* Zr4CrC2N3 in I4/mmm, on the lattice of Zr4TiC2N3: PBEsol spin polarisation near the Fermi level 13.56 %
* hexagonal gadolinia: PBEsol0 (remark: doubtful: the step to a band edge, which was taken from another method's bands, may not hold here) calculated band gap 6.23 eV; vs measured: Gd2O3 (Ia-3): band gap = 5.3 eV (approximate)
* Sn2GeTe3 in P-3m1, +1% biaxial strain in the (11-20) plane: PBE mean in-plane stress, positive in tension 0.884 GPa
* ReWMo2S8 in P-6m2, no. 187: GFN1-xTB (tight binding) (remark: doubtful: it relaxed to a cell whose proportions differ from the given one's by over 8%) volume 17.5 Å³ per atom
* LaTaFe4Si4 in C2/m, no. 12: PBE mean distance from the Ta site to its 16 nearest neighbours 3.010 Å
* boron nitride, freestanding sheet: PBEsol+D3(BJ) electron affinity 1.24 eV
* Ta2NbCo9 in P-3m1, at 7.5 GPa: r²SCAN density of states within about 0.4 eV of the Fermi level 0.805 states/eV per atom
* RuCoAl in Cmcm, no. 63: LDA magnetic moment 0.57 μB per atom